Calculated properties

Compound, Symmetry, Case, Method, Standard deviation σ_BEEF of the binding energy of adsorbed OOH [eV]
MnPdTe4, C2/m, (100) face, the study of adsorption in BEEF-vdW (on RPBE's structures), 0.53